| crystal | theory | remark | result |
|---|---|---|---|
| Ru(0001) on SrF2(110) (fluorite structure) | r2SCAN+rVV10 | this method failed a lab check: a work of adhesion's change between two substrates | work of separation 0.54 J/m²; work of adhesion (at most twice the metal's surface energy) 0.54 J/m²; contact angle 146 degrees |
| α-Ga₂O₃(0001)–CoPt interface | r2SCAN with HSE06 band edges | this method failed its lab check | electron barrier 1.86 eV; hole barrier 2.77 eV |